HSE06 hybrid DFT gives Ru₃As₂ [P3̄m1] a softest optical mode frequency at q = 0 (negative if unstable) of 133.2 cm-1.
LAK predicts that CaHfN2 [I-42d] has a conduction-band effective mass of 0.54 m₀.
DFT-LDA predicts that MgHf3C [Pm-3m] has a density of states within about 0.2 eV of the Fermi energy of 0.443 states/eV per atom, a GH of 101.0 GPa, a Young's modulus E in the Hill approximation of 247.1 GPa, an elastic tensor component C11 of 322.2 GPa, an elastic tensor component C12 of 62.12 GPa and an elastic tensor component C44 of 85.26 GPa.
r2SCAN meta-GGA predicts that Ba₂CaS₃ [Immm] has a softest optical mode frequency at q = 0 (negative if unstable) of 63.69 cm-1, an average ε∞ of 4.485 and a mean long-wavelength refractive index of 2.118.
PET-MAD-S 1.6+D3(BJ) (machine-learned potential) gives FrLiHgS₂ [I4̄m2] ([110]–[001] shear strain: +1.5%) a strain energy Es of 0.275 meV/atom and a shearing stress (τ) of 0.242 GPa.
HSE12s predicts that BaPtSn₃ [I4mm] has a calculated energy band gap of 0.0 eV.
r2SCAN+D3(BJ) gives KNaAu₂Te₂ [Amm2] a ΔEf of -0.6 eV atom⁻¹.
HSE06 hybrid DFT predicts that Ni₂AgIn [P4/mmm] has a density of states within about 0.2 eV of the Fermi energy of 0.219 states/eV per atom, a GH of 56.35 GPa, a Young's modulus E in the Hill approximation of 148.4 GPa, an elastic tensor component C11 of 206.4 GPa, an elastic tensor component C12 of 76.06 GPa and an elastic tensor component C13 of 120.8 GPa.